Calculated properties

interstitial H in amorphous Ga-Zn oxide (Ga:Zn = 1:2) (156-atom sample no. 6) was studied in HISS + transition-state theory with r2SCAN prefactors (remark: a learned potential made the glass; the activation energy is too high, to judge by measurements), where its log10 of the defect diffusion coefficient in cm²/s at 300 °C, with the Fermi level at the CBM and trapping at charge -1 equals -14.8. Within HSE06 + transition-state theory with r2SCAN prefactors, H_i in a-In-Ga-Mg-O (In:Ga:Mg = 1:1:1) (S1 (154-atom structural model)) (remark: a learned potential made the glass; the activation energy is too high, to judge by measurements on In-Ga-Zn oxides; corrected for the glass's own relaxation) is found to have a log D (base 10, D in cm²/s) for the +1 charge state at 100 °C of -18.8, a log D (base 10, D in cm²/s) for the +1 charge state at 200 °C of -14.9, a log D (base 10, D in cm²/s) for the +1 charge state at 300 °C of -12.5 and a log D (base 10, D in cm²/s) for the +1 charge state at 400 °C of -10.8. H_i in a-In-Ga-Sn-O (In:Ga:Sn = 4:1:1) (S3 (155-atom structural model)) was studied in r2SCAN + transition-state theory (remark: a learned potential made the glass; the activation energy is too high, to judge by measurements on In-Ga-Zn oxides; the highest saddle's energy is only estimated), where its log D (base 10, D in cm²/s) for the +1 charge state at 100 °C equals -18.7, its log D (base 10, D in cm²/s) for the +1 charge state at 200 °C equals -15.2, its log D (base 10, D in cm²/s) for the +1 charge state at 300 °C equals -12.9 and its log D (base 10, D in cm²/s) for the +1 charge state at 400 °C equals -11.3. vacant O site in amorphous Ga–Zn oxide (Ga:Zn = 1:5) (S6 (150-atom structural model)) was studied in HSE06 (relaxed in HSE06) + transition-state theory with r2SCAN prefactors (remark: a learned potential made the glass; not checked against measurements; corrected for the glass's own relaxation), where its log10 of the defect diffusion coefficient in cm²/s at 100 °C, with the Fermi level at the CBM and trapping at charge 0 equals -21.8, its log10 of the defect diffusion coefficient in cm²/s at 200 °C, with the Fermi level at the CBM and trapping at charge 0 equals -17.0, its log10 of the defect diffusion coefficient in cm²/s at 300 °C, with the Fermi level at the CBM and trapping at charge 0 equals -13.9 and its log10 of the defect diffusion coefficient in cm²/s at 400 °C, with the Fermi level at the CBM and trapping at charge 0 equals -11.7. Within r2SCAN + transition-state theory, H_i in a-In-W-Zn-O (In:W:Zn = 3:1:2) (S2 (155-atom structural model)) (remark: a learned potential made the glass; the activation energy is too high, to judge by measurements on In-Ga-Zn oxides) is found to have a log10 of the defect diffusion coefficient in cm²/s at 100 °C, with the Fermi level at the CBM and trapping at charge -1 of -15.9, a log10 of the defect diffusion coefficient in cm²/s at 200 °C, with the Fermi level at the CBM and trapping at charge -1 of -13.1, a log10 of the defect diffusion coefficient in cm²/s at 300 °C, with the Fermi level at the CBM and trapping at charge -1 of -11.3 and a log10 of the defect diffusion coefficient in cm²/s at 400 °C, with the Fermi level at the CBM and trapping at charge -1 of -10.0. H_i in a-In-Ga-Zn-O (In:Ga:Zn = 1:3:6) (S7 (154-atom structural model)) was studied in HSE06 + transition-state theory with r2SCAN prefactors (remark: a learned potential made the glass; the activation energy is too high, to judge by measurements), where its log10 of the defect diffusion coefficient in cm²/s at 100 °C, with the Fermi level at the CBM and trapping at charge -1 equals -15.7, its log10 of the defect diffusion coefficient in cm²/s at 200 °C, with the Fermi level at the CBM and trapping at charge -1 equals -12.6, its log10 of the defect diffusion coefficient in cm²/s at 300 °C, with the Fermi level at the CBM and trapping at charge -1 equals -10.6 and its log10 of the defect diffusion coefficient in cm²/s at 400 °C, with the Fermi level at the CBM and trapping at charge -1 equals -9.3. Within HSE06 (relaxed in HSE06) + transition-state theory with r2SCAN prefactors, interstitial H in amorphous In-Mg oxide (In:Mg = 5:1) (mean over samples) (remark: a learned potential made the glass; the activation energy is too high, to judge by measurements on In-Ga-Zn oxides) is found to have a log10 of the defect diffusion coefficient in cm²/s at 100 °C, with the Fermi level at the CBM and trapping at charge -1 of -18.2, a log10 of the defect diffusion coefficient in cm²/s at 200 °C, with the Fermi level at the CBM and trapping at charge -1 of -14.7, a log10 of the defect diffusion coefficient in cm²/s at 300 °C, with the Fermi level at the CBM and trapping at charge -1 of -12.4 and a log10 of the defect diffusion coefficient in cm²/s at 400 °C, with the Fermi level at the CBM and trapping at charge -1 of -10.8. Within HISS + transition-state theory with r2SCAN prefactors, interstitial H in amorphous In-Ga-Zn oxide (In:Ga:Zn = 1:2:1) (171-atom sample no. 6) (remark: a learned potential made the glass; the activation energy is too high, to judge by measurements) is found to have a log10 of the defect diffusion coefficient in cm²/s at 200 °C, with the Fermi level at the CBM and trapping at charge -1 of -12.9. oxygen vacancy in amorphous indium–gallium–zinc oxide (In:Ga:Zn atomic ratio 4:1:1) (S1 (174-atom structural model)) was studied in HSE06 (relaxed in HSE06) + transition-state theory with r2SCAN prefactors (remark: a learned potential made the glass; not checked against measurements), where its log D (base 10, D in cm²/s) for the +2 charge state at 100 °C equals -20.3, its log D (base 10, D in cm²/s) for the +2 charge state at 200 °C equals -16.1, its log D (base 10, D in cm²/s) for the +2 charge state at 300 °C equals -13.3 and its log D (base 10, D in cm²/s) for the +2 charge state at 400 °C equals -11.4. Within HSE06 (relaxed in HSE06) + transition-state theory with r2SCAN prefactors, H_i in amorphous InGaZnO₄ with a low mass density of 4.75 g/cm³ (S5 (168-atom structural model)) (remark: a learned potential made the glass; the activation energy is too high, to judge by measurements) is found to have a log10 of the defect diffusion coefficient in cm²/s at 100 °C, with the Fermi level at the CBM and trapping at charge -1 of -20.8, a log10 of the defect diffusion coefficient in cm²/s at 200 °C, with the Fermi level at the CBM and trapping at charge -1 of -16.6, a log10 of the defect diffusion coefficient in cm²/s at 300 °C, with the Fermi level at the CBM and trapping at charge -1 of -13.9 and a log10 of the defect diffusion coefficient in cm²/s at 400 °C, with the Fermi level at the CBM and trapping at charge -1 of -12.0. interstitial H in amorphous In-Sn-Zn oxide (In:Sn:Zn = 4:1:1) (mean over samples) was studied in HSE06 + transition-state theory with r2SCAN prefactors (remark: a learned potential made the glass; the activation energy is too high, to judge by measurements on In-Ga-Zn oxides), where its log D (base 10, D in cm²/s) for the +1 charge state at 100 °C equals -17.6, its log D (base 10, D in cm²/s) for the +1 charge state at 200 °C equals -14.1, its log D (base 10, D in cm²/s) for the +1 charge state at 300 °C equals -11.8 and its log D (base 10, D in cm²/s) for the +1 charge state at 400 °C equals -10.3. Within r2SCAN + transition-state theory, oxygen vacancy in amorphous indium–gallium–zinc oxide (In:Ga:Zn atomic ratio 1:3:2) (S1 (168-atom structural model)) (remark: a learned potential made the glass; not checked against measurements; corrected for the glass's own relaxation) is found to have a log D (base 10, D in cm²/s) for the +2 charge state at 100 °C of -20.4, a log D (base 10, D in cm²/s) for the +2 charge state at 200 °C of -16.4 and a log D (base 10, D in cm²/s) for the +2 charge state at 300 °C of -13.9.